Calculated properties

r2SCAN gives Li$_2$MnF$_4$ (Cmmm) a formation enthalpy of -2.93 eV per atom.